Simulation summary

r2SCAN run on low-density amorphous InGaZnO4 (4.75 g/cm³), Ga atom (bonded to 4 O; 3.21 Å from the defect) at interstitial H (charge +1; as a hydroxyl; nearest metals In at 2.5 Å, In at 2.6 Å, In at 2.7 Å, Zn at 2.9 Å and Ga at 3.2 Å) (remark: such values missed their lab check; a learned potential made the glass) finished: NQCC C_Q for Ga-71 = -12.5 MHz, quadrupolar asymmetry = 0.61